## Ba$_3$AsP$_2$ in P-62m, No. 189
DFT-r2SCAN results
high-frequency relative permittivity: 7.14

## ordered MgSiAs$_{1.5}$P$_{0.5}$ in C2, No. 5, Si on the As site (Si$_{\mathrm{As}}$)
the study of a defect (r2SCAN, against HSE06's band edges) results
defect formation energy for a midgap Fermi level, minimized over the allowed atomic chemical potentials: 1.65 eV
formation energy of the defect on its preferred site (Fermi level at midgap, most favourable chemical potentials): 1.65 eV

## Li4CaP2 in R-3m
DFT-r2SCAN results
theoretical density: 1.86 g/cm3
energy above the lowest-energy combination of other phases: 5 meV per atom
E$_{coh}$: 3.14 eV per atom

## In$_3$PTe$_3$ in Cm, No. 8
DFT-r2SCAN results
K$_0$: 33 GPa

## In$_4$SbTe$_3$ in I4/mmm, No. 139
DFT-r2SCAN results
net magnetic moment μ: 0.00 μ_B/atom

## K3GdI6 in P21/c
r2SCAN+rVV10 results
remark: the magnetic order is undecided
net magnetic moment μ: 0.70 μ_B/atom

## Os5ZnSi4 in P4/mmm, (001) surface
RPBE results
remark: on the Os side of (001), next to Os
DFT-RPBE N$_2$ dissociation barrier starting from the gas-phase molecule: 0.42 eV
dissociation barrier of adsorbed N$_2$ (RPBE): 1.28 eV
N$_2$ dissociation TS energy (RPBE): 0.418 eV
RPBE dissociative adsorption energy of N$_2$ (adjacent fragments): -0.40 eV

## Hg2Au3In3Te8 in P-4
r2SCAN+rVV10 results
net magnetic moment μ: 0.00 μ_B/atom

## double perovskite Sr$_2$DyRuO$_6$, neutral O vacancy (V$_{\mathrm{O}}$)
DFT-r2SCAN results
remark: 4f moments left out
change in net magnetic moment per vacancy: 1.01 μ_B

## CaCu$_4$Al$_8$ in I4/mmm, No. 139
DFT-r2SCAN results
shear modulus μ: 75 GPa
E-modulus: 182 GPa

## Sr$_{32}$TiV$_7$N$_{32}$ in P1, No. 1
DFT-r2SCAN results
E$_{form}$: -1.12 eV per atom

## Ag$_3$AsSe$_4$ in Pmn2$_1$, No. 31
DD-RSH-CAM with spin-orbit coupling results
theoretical E$_g$^dir − E$_g$ (DD-RSH-CAM): 0.02 eV